r2SCAN ΔSCF on r2SCAN+rVV10 geometries predicts that a C atom (bonded to 3 H and Al; one of 4 alike) of gaseous isopropoxodimethylaluminium dimer ([AlMe2(OiPr)]2) (free molecule) (remark: its lab check passed, but lacked some of these elements) has a C 1s XPS binding energy on the vacuum scale with single-line experimental calibration of 288.92 eV, a C 1s binding energy shift relative to C bonded to 4 H in gas-phase CH<sub>4</sub> of -1.92 eV, an initial-state part of BE(C 1s) − BE(1s of C bonded to 4 H in CH<sub>4</sub> gas) of -0.88 eV and a screening contribution to the C 1s binding energy shift with respect to C bound to 4 H atoms in gaseous CH<sub>4</sub> of -1.04 eV.
harmonic transition-state theory on rev-vdW-DF2 gives the reaction H2O* + O* → 2 OH* on Si-terminated MnP-type RhSi(011) (axes b < a < c) (remark: this method missed its lab check on barriers; the barrier may be too low, as DFT didn't follow the whole path) a log10 of the reverse reaction rate per site in s⁻¹ at unit coverages and 300 °C of -3.9.